DFT results

Calculations on monoclinic HfZr3GaSi (space group C2, no. 5) with r2SCAN meta-GGA yield an average DOS within approximately ±0.4 eV of the Fermi level of 0.744 states/eV per atom, an arithmetic mean of the Voigt and Reuss shear moduli of 80.84 GPa, an E_VRH of 199.1 GPa, an energy of mixing ΔE_mix (reference states: Zr4GaSi and Hf4GaSi, both in space group I422) of 2.643 meV per atom, a VRH Poisson's ratio of 0.232 and a vL (polycrystal) of 5.471 km/s.
Calculations on Se substituting for Te (Se_Te) (site 3 of 6) in monoclinic BiSb3Te6 (space group C2, no. 5) (1 out of 18) with DFT (PBEsol) yield an average DOS within approximately ±0.4 eV of the Fermi level of 0.580 states/eV per atom.
Calculations on a neutral Te-site vacancy (V_Te) (site 2 of 7) in monoclinic HfZr3SeTe7 (space group Pm, no. 6) (24-atom supercell) with DFT-LDA yield an average DOS within approximately ±0.4 eV of the Fermi level of 0.468 states/eV per atom.
With HISS, we obtain for Bi substituting for Sb in Sr2Au2Sb (space group Immm) (16.7% Bi) an average DOS within approximately ±0.4 eV of the Fermi level of 0.409 states/eV per atom.
Calculations on a neutral Cr vacancy in CrCo7 (space group Fm-3m) (32-atom cell) with r2SCAN meta-GGA yield an average DOS within approximately ±0.4 eV of the Fermi level of 0.877 states/eV per atom, a spin polarization around the Fermi energy of -33.58 % and a largest single-site spin moment (m_max) of 1.958 μ_B.
With r2SCAN meta-GGA, we obtain for monoclinic CoCu7 (space group P2_1/m, no. 11) an average DOS within approximately ±0.4 eV of the Fermi level of 0.412 states/eV per atom, a spin polarization around the Fermi energy of -27.10 % and a largest single-site spin moment (m_max) of 1.951 μ_B.
Calculations on Si substituting for Ge (Si_Ge) in cubic PuGe3 (space group Pm-3m, no. 221) (8.33% Si substitution) with HISS (remark: not the ground state; doubtful: the cells may be in different spin or electronic states, so their differences needn't come from the stated change) yield an average DOS within approximately ±0.4 eV of the Fermi level of 0.425 states/eV per atom, a spin polarization around the Fermi energy of 10.32 %, a total spin magnetic moment of the cell of 19.91 μ_B and a largest single-site spin moment (m_max) of 4.718 μ_B.
Calculations on trigonal TaSn3S2Se6 (space group P3m1, no. 156) with rVV10 yield an average DOS within approximately ±0.4 eV of the Fermi level of 0.266 states/eV per atom.
With r2SCAN meta-GGA, we obtain for orthorhombic Ti5TaRu6 (space group Immm, no. 71) an average DOS within approximately ±0.4 eV of the Fermi level of 0.381 states/eV per atom.
Calculations on tetragonal Y4Ru3Rh (space group P4/mmm, no. 123) with HSE06 hybrid DFT yield an average DOS within approximately ±0.4 eV of the Fermi level of 0.464 states/eV per atom.
With r²SCAN+SOC, we obtain for a neutral Ca-site vacancy (V_Ca) in orthorhombic CaZnIn (space group Pnma, no. 62) (24-atom supercell) an average DOS within approximately ±0.4 eV of the Fermi level of 0.420 states/eV per atom.
With SOGGA, we obtain for a neutral Se self-interstitial (Se_i) in trigonal Ca2LaSe3 (space group P-3m1, no. 164) (24-atom supercell) an average DOS within approximately ±0.4 eV of the Fermi level of 0.190 states/eV per atom.
With DFT-LDA, we obtain for As substituting for Sn (site 2 of 4) in Sn4Ge3Si3 (space group Imm2) (12.5% As) (remark: doubtful: the average over energy may be far from the value at the Fermi level itself, and can even change the other way) an average DOS within approximately ±0.4 eV of the Fermi level of 0.222 states/eV per atom.
Calculations on cubic TbCu4In (space group F-43m, no. 216) with r2SCAN meta-GGA yield an average DOS within approximately ±0.4 eV of the Fermi level of 0.280 states/eV per atom, a spin polarization around the Fermi energy of -41.07 % and a largest single-site spin moment (m_max) of 6.002 μ_B.
With HSE03, we obtain for C substituting for O (next to 2 Ta) in Sr2TaNb4O9 (space group P4/mmm) (1 in 18) an average DOS within approximately ±0.4 eV of the Fermi level of 0.132 states/eV per atom.
With DFT-LDA, we obtain for Se substituting for P (Se_P) in tetragonal Ca2Ni4PAs3 (space group P-4m2, no. 115) (1 out of 4) an average DOS within approximately ±0.4 eV of the Fermi level of 0.581 states/eV per atom.